| crystal | space group | case | theory | volume per atom [Å3/atom] |
|---|---|---|---|---|
| AgNa2O4P | I-42m, no. 121 | - | DFT-r2SCAN | 13.5 |
| RhZr2 | I4/mcm, no. 140 | - | HISS | 20.0 |
| IO6ScSn | P312, no. 149 | - | DFT-PBEsol | 14.1 |
| ordered In0.5Ga0.5N | R3m, no. 160 | - | PBEsol+D3(BJ) | 13.2 |
| Cu4OS3 | I-42m, no. 121 | - | PET-MAD-S 1.6 (machine-learned potential) | 15.6 |
| CaGeO5Si | C2/c, no. 15 | - | DFT-PBEsol | 10.8 |
| Ba3SrGe2Se8 | Pm | - | WC | 29.8 |
| AlBaSn | P-6m2, no. 187 | - | DFT-HSE06 | 32.3 |
| Br6HfMn | R-3, no. 148 | - | HISS | 29.2 |
| Al4GaIn3La2 | Amm2, no. 38 | - | MACE-MPA-0 (machine-learned potential) | 23.6 |
| AgGaSn2 | P4/mmm | - | DFT-r2SCAN | 22.3 |
| Cu4PdSc | F-43m, no. 216 | - | HSEsol | 13.3 |
| Bi2O2S | P-3m1, no. 164 | - | DFT-r2SCAN | 18.5 |
| Al2FeMn | P4/mmm, no. 123 | - | MACE-MPA-0 (machine-learned potential) | 12.4 |
| S2SeTeZr2 | P3m1, no. 156 | +0.5% biaxial strain in the (0001) plane | HSE06+D3(BJ) | 23.8 |
| OS5SbScZn2 | P1, no. 1 | - | DFT-r2SCAN | 18.7 |